Simulation summary

[r2SCAN+SOC] Sr2Sb2O2Se3 [C2/m]: spin-splitting energy ΔE (VB) = 0.00 meV, valence-band spin-splitting coefficient α = 0.00 eV Å, spin splitting Δ_CB = 0.00 meV, CB spin-splitting coefficient α = 0.00 eV Å
[r2SCAN+SOC] SrY2Te4 [Cmcm]: spin-splitting energy ΔE (VB) = 0.00 meV, valence-band spin-splitting coefficient α = 0.00 eV Å, spin splitting Δ_CB = 0.00 meV, CB spin-splitting coefficient α = 0.00 eV Å